Simulation summary

Calculations on thortveitite-type O$_{7}$Si$_{2}$Y$_{2}$(110) (slab thickness = 16.1 Å) with PBEsol yield an IP of 6.37 eV.

With MACE-MPA-0 (machine-learned potential), we obtain for α-SiZr [Pnma, no. 62] a formation energy per atom of -0.95 eV/atom. Measurements on it find a formation enthalpy of -37 kcal/mol (FeB type, 298 K).

Calculations on rhombohedral IrRu(11$\bar{2}$0) [R$\bar{3}$m, no. 166] (slab thickness = 8.1 Å) with r2SCAN yield an electronic density of states near the Fermi level (within about 0.2 eV) of 1.338 states/eV per atom.

With PBEsol, we obtain for rhombohedral AlAsGa$_{3}$P$_{3}$(11$\bar{2}$0) [R3m, no. 160] (slab thickness = 9.7 Å) a nearest-neighbor distance averaged over all atoms of 2.351 Å, a film thickness measured between the outermost atomic centers of 8.537 Å and a minimum nearest-neighbour distance of 2.314 Å.